First-principles data

Within N12, HfWZr2C4 (space group R-3m) is found to have a density of electronic states g(E) within roughly 0.2 eV on either side of the Fermi level of 0.232 states/eV per atom. rhombohedral ScNiO3 (space group No. 161) was studied in HSE06, where its density of electronic states g(E) within roughly 0.2 eV on either side of the Fermi level equals 0.098 states/eV per atom, its DOS spin polarization near E_F equals 100 % and its maximum site-projected spin moment equals 1.173 μ_B. L12 Pt3Al was studied in HSEsol, where its density of electronic states g(E) within roughly 0.2 eV on either side of the Fermi level equals 0.515 states/eV per atom and its average Fermi velocity equals 5.188 10⁵ m/s. hexagonal W2Cu (space group No. 194) (on the lattice of V2Cu) was studied in r²SCAN, where its density of electronic states g(E) within roughly 0.2 eV on either side of the Fermi level equals 0.470 states/eV per atom. rhombohedral In3Se4 (space group No. 166) (at 4 GPa) was studied in BEEF-vdW, where its density of electronic states g(E) within roughly 0.2 eV on either side of the Fermi level equals 0.174 states/eV per atom. Within r2SCAN-L, orthorhombic Ca3LaSe4 (space group No. 65) is found to have a density of electronic states g(E) within roughly 0.2 eV on either side of the Fermi level of 0.298 states/eV per atom. cubic Co2FeGa (space group No. 225) was studied in HSEsol, where its density of electronic states g(E) within roughly 0.2 eV on either side of the Fermi level equals 0.558 states/eV per atom, its DOS spin polarization near E_F equals -53.84 %, its Voigt–Reuss–Hill shear modulus equals 57.63 GPa, its E_Hill equals 151.7 GPa, its C11 equals 214.3 GPa and its C12 equals 99.23 GPa. cubic MgLi3 (space group No. 221) (on the lattice of MgGa3) was studied in r²SCAN, where its density of electronic states g(E) within roughly 0.2 eV on either side of the Fermi level equals 0.415 states/eV per atom.